First-principles data

Compound & Space group & Case & Theory & Formation energy [eV/atom] & experiment \\
\hline
Ba$_3$AgSn$_3$ & C2/m, #12 & - & r2SCAN+rVV10 & -0.73 & - \\
γ′-TaCo$_3$ & - & - & OFR2 & -0.24 & - \\
Zn(NO3)2 & Pa-3 & - & r2SCAN meta-GGA & -0.58 & formation enthalpy -115.12 kcal/mol (298 K) \\
Fe$_6$AlGe & P4/mmm, #123 & - & r2SCAN meta-GGA & -0.03 & - \\
FeAl6 & Cmcm & - & r2SCAN meta-GGA & -0.13 & - \\
InSbSe & Pm, #6 & - & rev-vdW-DF2 & -0.29 & - \\
Tl$_2$Nb$_3$Se$_6$ & P$\bar{6}$2m, #189 & - & r2SCAN meta-GGA & -0.94 & - \\
Pb$_7$PdZr$_8$O$_{24}$ & Cm, #8 & - & B3LYP & -2.64 & - \\
LaPtAu2 & C2/c & - & r2SCAN+rVV10 & -0.82 & - \\
Ag$_2$HgSnTeSe$_3$ & P1, #1 & - & r2SCAN meta-GGA & -0.26 & - \\
HfZr$_2$Al$_4$C$_6$ & R$\bar{3}$m, #166 & - & r2SCAN meta-GGA & -0.59 & - \\
LaAsO4 & P21/c & - & r2SCAN+rVV10 & -2.54 & formation enthalpy -1556.9 kJ/mol, or -2.6894 eV/atom (298 K) \\
Cs3CdTe3 & C2/m & - & r2SCAN+rVV10 & -1.05 & - \\
Mg15BeW8O40 & Cm & - & r2SCANh & -2.63 & - \\
Mg$_{24}$Al$_{15}$SbN$_{32}$ & P1, #1 & nonmagnetic calculation & r2SCANh & -1.06 & - \\
4H(b)-tantalum diselenide & - & - & r2SCAN+rVV10 & -0.93 & - \\
Sc4TiCo5 & P4/mmm & no spin & r2SCAN+rVV10 & -0.24 & - \\
La$_2$CdBi$_4$ & P$\bar{4}$m2, #115 & - & r2SCAN+rVV10 & -0.76 & - \\
LaFeGeH & P4/nmm & - & r2SCAN meta-GGA & -0.61 & - \\
As$_2$Te$_2$S & R$\bar{3}$m, #166 & - & r2SCAN+D4 & -0.03 & - \\
Sc$_8$Sb$_4$S$_3$ & C2/m, #12 & - & r2SCAN meta-GGA & -1.29 & - \\
HfCoPb & F$\bar{4}$3m, #216 & nonmagnetic calculation & r2SCAN meta-GGA & -0.04 & - \\
Sr2BeN2 & C2/m & - & HSE06 hybrid DFT & -0.72 & - \\
LiIn$_2$I$_3$ & Pnma, #62 & - & r2SCAN meta-GGA & -0.79 & - \\